Formula, Symmetry, System, Theory, Result
InBa3O4F, "I4/mcm, #140", -, SevenNet-l3i5 (machine-learned potential), lowest optical phonon frequency at Γ (imaginary shown as negative) -61.21 1/cm
VMoTa2C4, "Pmm2, #25", -, r2SCAN meta-GGA, enthalpy of formation -0.22 eV/atom
VNb2N3, Cm, on the lattice of TaNb2N3, r2SCAN meta-GGA, theoretical band gap 0.00 eV
Sc4P3Se, "Pm-3m, #221", -, r2SCAN meta-GGA, bulk modulus B 102 GPa
SnIn3Ge2Sb3, "R3, #146", -, r2SCAN meta-GGA, enthalpy of formation 0.05 eV/atom
Al4Zn3Y, "P4/mmm, #123", -, PET-MAD-S 1.6 (machine-learned potential), bulk modulus B 88 GPa
CsRbAgSb, Ama2, +3% biaxial strain in the (001) plane, evGW@r²SCAN, theoretical smallest valence-to-conduction band gap at the same k-point 2.222 eV
CuIr3, "Pmmm, #47", -, HSE03, theoretical band gap 0.00 eV